Calculated properties

compound  space group  functional  net spin moment [μB per atom]
K3Si3B2O10Cl  P1, no. 1  r²SCAN  0.0